Q: What does r²SCAN ΔSCF on HSE06 geometries give for a Si atom (bonded to 1 H at 1.45 Å, 2 O at 1.64 to 1.65 Å and 1 Si at 2.30 Å; bonded to the added H; 0.5 Å into the amorphous SiO2 from the interface) at a regular Si-Si bond with added 2 H (charge 0; 0.6 Å into the Si from the interface) in a stack of structural model 3 of SiO₂ on (001)-oriented Si (remark: atoms' shifts narrowly missed their lab check; one small model of the interface; atoms move off their sites; a lower structure may be missing; the frozen core made Si's shifts 12% too large in test molecules; includes this model's interface dipole)?
A: The Si 2p CLS vs. the average BE inside defect-free Si is 2.03 eV.